[PBEsol] Ta2Ag in Fmmm: volume per atom = 17.3 Å³/atom